AM05 predicts that YGa2AlN4 (space group Pm) has a calculated band gap of 1.33 eV.

HSE03 gives NiAg8 (space group I4/mmm) a calculated band gap of 0.00 eV.

r2SCAN+rVV10 gives NiCuV (space group P-6m2, hexagonal) (with the lattice vectors of VPtNi) a calculated band gap of 0.00 eV.

HSE06 hybrid DFT gives Sc₂CuO (space group R3m, rhombohedral) ((0001)-plane biaxial strain: +3%) a calculated band gap of 0.00 eV.